First-principles data

Q: What does vdW-DF2 give for a neutral Al-on-Ga antisite (next to 3 N) in AlGaNAs (Cm) (36-atom cell, from the pure elements) (remark: doubtful: it includes the strain energy of another functional's geometry)?
A: The energy of formation is -1.90 eV.

Q: What does DFT-PBEsol give for Zr3Hf3CN3 (P1)?
A: The average DOS within approximately ±0.4 eV of the Fermi level is 0.542 states/eV per atom.

Q: What does r2SCAN+rVV10 give for the (010) surface of AgNi2GaF8 (Cmmm) (10.1 Å film)?
A: The net spin moment is 0.33 μB per atom.

Q: What does DFT-HSE06 give for the (001) CaLiSb surface (Pnma) (4.1 Å film)?
A: The E_vac − E_VBM is 3.61 eV.